Relaxed structures from a DFT study of these cases:
- H in place of one Sc atom in the top plane of the Sc-terminated ScSi(010) surface; axes c < a < b, H sits at the side of the vacancy
- H in place of one Sc atom 2.6 Å below the Sc-terminated ScSi(010) surface; axes c < a < b, H sits at the side of the vacancy
- H in place of one Sc atom 4.8 Å below the Sc-terminated ScSi(010) surface; axes c < a < b, H sits at the side of the vacancy

They can include metastable forms, forms that only their symmetry keeps from distorting, and reference structures, such as a clean host or a free molecule. Many lattices were held, and may come from another functional. Learned potentials proposed many of the starting structures, and made any amorphous part.

A slab (1 H, 23 Sc and 24 Si atoms), relaxed in rev-vdW-DF2 with the first 16 atoms held:
48
Lattice="7.9506 0 0 -3.9753 7.3165 0 0 0 26.1" pbc="T T F"
Sc 1.988 2.744 5.5
Sc 5.963 2.744 5.5
Sc -1.988 6.402 5.5
Sc 1.988 6.402 5.5
Si 0 0.915 6.062
Si 3.975 0.915 6.062
Si 0 4.573 6.062
Si 3.975 4.573 6.062
Si 0 2.744 7.682
Si 3.975 2.744 7.682
Si 0 6.402 7.682
Si 3.975 6.402 7.682
Sc 1.988 0.915 8.244
Sc 5.963 0.915 8.244
Sc -1.988 4.573 8.244
Sc 1.988 4.573 8.244
Sc -0.002 2.743 10.432
Sc 3.973 2.743 10.431
Sc -0.002 6.402 10.43
Sc 3.973 6.402 10.43
Si 1.985 0.914 11.003
Si 5.961 0.914 10.995
Si -1.99 4.572 10.997
Si 1.985 4.574 10.996
Si 1.984 2.744 12.615
Si 5.961 2.741 12.603
Si -1.99 6.4 12.613
Si 1.986 6.405 12.603
Sc 0.002 0.913 13.197
Sc 3.968 0.913 13.189
Sc -0.002 4.574 13.178
Sc 3.972 4.573 13.173
Sc 5.952 2.728 15.339
Sc 1.985 6.408 15.342
Sc 1.985 2.731 15.389
Sc -1.995 6.405 15.389
Si 3.974 0.897 15.942
Si -0.007 4.57 15.919
Si 3.975 4.58 15.917
Si 0.005 0.913 15.963
H 2.274 2.673 17.526
Si -0.034 2.744 17.553
Si 4.007 2.732 17.562
Si -0.062 6.406 17.557
Si 4.02 6.408 17.56
Sc 5.956 0.879 17.99
Sc -2 4.546 18.011
Sc 1.98 4.604 17.981

A slab (1 H, 23 Sc and 24 Si atoms), relaxed in rev-vdW-DF2 with the first 16 atoms held:
48
Lattice="7.9506 0 0 -3.9753 7.3165 0 0 0 26.1" pbc="T T F"
Sc 1.988 2.744 5.5
Sc 5.963 2.744 5.5
Sc -1.988 6.402 5.5
Sc 1.988 6.402 5.5
Si 0 0.915 6.062
Si 3.975 0.915 6.062
Si 0 4.573 6.062
Si 3.975 4.573 6.062
Si 0 2.744 7.682
Si 3.975 2.744 7.682
Si 0 6.402 7.682
Si 3.975 6.402 7.682
Sc 1.988 0.915 8.244
Sc 5.963 0.915 8.244
Sc -1.988 4.573 8.244
Sc 1.988 4.573 8.244
Sc -0.002 2.738 10.43
Sc 3.973 2.743 10.432
Sc -0.002 6.401 10.434
Sc 3.974 6.401 10.433
Si 1.985 0.911 11
Si 5.962 0.911 10.994
Si -1.99 4.57 10.996
Si 1.985 4.573 10.997
Si 1.985 2.742 12.608
Si 5.961 2.74 12.599
Si -1.991 6.4 12.619
Si 1.987 6.402 12.616
Sc 0 0.901 13.192
Sc 3.971 0.914 13.183
Sc -0.001 4.571 13.167
Sc 3.974 4.579 13.175
Sc 5.954 2.733 15.337
Sc 1.98 2.735 15.377
Sc -1.972 6.434 15.413
Sc 1.951 6.428 15.38
Si 3.955 0.935 15.92
Si -0.018 4.552 15.895
Si 3.971 4.597 15.922
Si -0.005 0.913 15.964
Si 0.048 2.753 17.535
Si 3.92 2.773 17.529
Si 4.028 6.408 17.557
Si -0.052 6.45 17.628
Sc 5.949 0.935 18.005
Sc -1.975 4.541 17.989
Sc 1.978 4.621 17.987
H 4.129 0.453 18.662

A slab (1 H, 23 Sc and 24 Si atoms), relaxed in rev-vdW-DF2 with the first 16 atoms held:
48
Lattice="7.9506 0 0 -3.9753 7.3165 0 0 0 26.1" pbc="T T F"
Sc 1.988 2.744 5.5
Sc 5.963 2.744 5.5
Sc -1.988 6.402 5.5
Sc 1.988 6.402 5.5
Si 0 0.915 6.062
Si 3.975 0.915 6.062
Si 0 4.573 6.062
Si 3.975 4.573 6.062
Si 0 2.744 7.682
Si 3.975 2.744 7.682
Si 0 6.402 7.682
Si 3.975 6.402 7.682
Sc 1.988 0.915 8.244
Sc 5.963 0.915 8.244
Sc -1.988 4.573 8.244
Sc 1.988 4.573 8.244
Sc 0 2.743 10.415
Sc 3.972 2.743 10.43
Sc -0.003 6.408 10.444
Sc 3.973 6.394 10.445
Si 1.981 0.911 11.001
Si 5.964 0.907 10.993
Si -1.987 4.578 10.993
Si 1.981 4.575 11
Si 1.956 2.743 12.583
Si 6.003 2.742 12.557
Si -1.993 6.407 12.63
Si 1.982 6.394 12.63
Sc -0.007 0.92 13.196
Sc 3.97 0.991 13.223
Sc 3.97 4.494 13.224
Sc -0.008 4.565 13.196
H 4.076 2.743 14.417
Sc 5.901 2.742 15.337
Sc -2.012 6.368 15.383
Sc 1.963 6.433 15.383
Si 0.011 0.956 15.943
Si 0.01 4.528 15.943
Si 3.917 0.892 16.001
Si 3.917 4.592 16.002
Si -0.041 2.742 17.613
Si 3.951 2.742 17.608
Si -0.027 6.382 17.605
Si 3.948 6.419 17.606
Sc 1.956 0.952 17.93
Sc 1.956 4.531 17.929
Sc 5.936 0.916 18.033
Sc -2.015 4.568 18.033

A slab (1 H, 23 Sc and 24 Si atoms), relaxed in rev-vdW-DF2 with the first 16 atoms held:
48
Lattice="7.9506 0 0 -3.9753 7.3165 0 0 0 26.1" pbc="T T F"
Sc 1.988 2.744 5.5
Sc 5.963 2.744 5.5
Sc -1.988 6.402 5.5
Sc 1.988 6.402 5.5
Si 0 0.915 6.062
Si 3.975 0.915 6.062
Si 0 4.573 6.062
Si 3.975 4.573 6.062
Si 0 2.744 7.682
Si 3.975 2.744 7.682
Si 0 6.402 7.682
Si 3.975 6.402 7.682
Sc 1.988 0.915 8.244
Sc 5.963 0.915 8.244
Sc -1.988 4.573 8.244
Sc 1.988 4.573 8.244
Sc -0.001 2.744 10.428
Sc 3.973 2.744 10.428
Sc -0.002 6.402 10.44
Sc 3.974 6.402 10.44
Si 1.986 0.919 11.001
Si 5.961 0.918 10.997
Si -1.99 4.569 10.997
Si 1.986 4.568 11
Si 1.985 2.744 12.614
Si 5.961 2.744 12.603
Si -1.99 6.405 12.624
Si 1.985 6.398 12.624
Sc 0.002 0.92 13.181
Sc 3.968 0.92 13.181
Sc 0.002 4.567 13.181
Sc 3.968 4.567 13.181
Sc 5.959 2.745 15.329
Sc -1.992 6.386 15.386
Sc 1.983 6.421 15.386
Si 0.041 0.934 15.938
Si 3.925 0.934 15.938
Si 0.041 4.557 15.939
Si 3.924 4.555 15.938
Si -0.071 2.745 17.499
Si 4.036 2.745 17.5
Si -0.005 6.404 17.591
Si 3.97 6.403 17.59
Sc 5.958 0.921 18.021
Sc -1.993 4.569 18.021
Sc 1.982 1.106 18.064
Sc 1.983 4.384 18.064
H 1.982 2.745 19.323

A slab (1 H, 23 Sc and 24 Si atoms), relaxed in rev-vdW-DF2 with the first 16 atoms held:
48
Lattice="7.9506 0 0 -3.9753 7.3165 0 0 0 26.1" pbc="T T F"
Sc 1.988 2.744 5.5
Sc 5.963 2.744 5.5
Sc -1.988 6.402 5.5
Sc 1.988 6.402 5.5
Si 0 0.915 6.062
Si 3.975 0.915 6.062
Si 0 4.573 6.062
Si 3.975 4.573 6.062
Si 0 2.744 7.682
Si 3.975 2.744 7.682
Si 0 6.402 7.682
Si 3.975 6.402 7.682
Sc 1.988 0.915 8.244
Sc 5.963 0.915 8.244
Sc -1.988 4.573 8.244
Sc 1.988 4.573 8.244
Sc -0.003 2.762 10.444
Sc 3.969 2.759 10.42
Sc -0.003 6.382 10.444
Sc 3.969 6.385 10.42
Si 1.986 0.895 10.999
Si 5.96 0.931 11
Si -1.991 4.572 10.985
Si 1.977 4.572 10.987
Si 1.93 2.729 12.539
Si 1.929 6.415 12.54
Si 6.021 2.784 12.591
Si -1.929 6.36 12.591
Sc 0.001 0.868 13.156
Sc 3.976 0.959 13.156
Sc 3.941 4.572 13.203
H 2.13 4.572 14.161
Sc 2.004 2.823 15.313
Sc 2.004 6.321 15.314
Sc 5.978 2.75 15.353
Sc -1.972 6.394 15.353
Si 0.017 0.921 15.894
Si 3.992 0.906 15.894
Si -0.01 4.572 15.958
Si 4.036 4.572 15.988
Si 0.017 2.739 17.592
Si 4 2.734 17.61
Si 0.017 6.405 17.593
Si 4 6.41 17.611
Sc 2.007 0.923 17.967
Sc 5.983 0.904 17.967
Sc -1.964 4.572 18.031
Sc 2.009 4.572 17.993

A slab (1 H, 23 Sc and 24 Si atoms), relaxed in rev-vdW-DF2 with the first 16 atoms held:
48
Lattice="7.9506 0 0 -3.9753 7.3165 0 0 0 26.1" pbc="T T F"
Sc 1.988 2.744 5.5
Sc 5.963 2.744 5.5
Sc -1.988 6.402 5.5
Sc 1.988 6.402 5.5
Si 0 0.915 6.062
Si 3.975 0.915 6.062
Si 0 4.573 6.062
Si 3.975 4.573 6.062
Si 0 2.744 7.682
Si 3.975 2.744 7.682
Si 0 6.402 7.682
Si 3.975 6.402 7.682
Sc 1.988 0.915 8.244
Sc 5.963 0.915 8.244
Sc -1.988 4.573 8.244
Sc 1.988 4.573 8.244
Sc -0.002 2.76 10.44
Sc 3.973 2.755 10.416
Sc -0.002 6.388 10.447
Sc 3.974 6.393 10.423
Si 1.982 0.911 11.009
Si 5.965 0.911 11.008
Si -1.985 4.579 10.982
Si 1.981 4.579 10.982
Si 1.936 2.775 12.562
Si 6.01 2.774 12.561
Si -1.931 6.371 12.587
Si 1.927 6.371 12.587
Sc -0.002 0.909 13.183
Sc 3.973 0.958 13.151
Sc 3.973 4.563 13.153
H -0.003 2.438 14.569
Sc 1.942 2.71 15.323
Sc 6.002 2.71 15.323
Sc -1.986 6.372 15.346
Sc 1.98 6.373 15.346
Si 3.972 0.883 15.885
Si 3.972 4.531 15.888
Si -0.003 0.811 15.976
Si -0.004 4.58 15.953
Si -0.003 2.702 17.616
Si 3.972 2.706 17.572
Si 3.973 6.332 17.614
Si -0.003 6.379 17.603
Sc 1.993 0.876 17.963
Sc 5.952 0.876 17.962
Sc -1.998 4.528 17.978
Sc 1.991 4.529 17.978
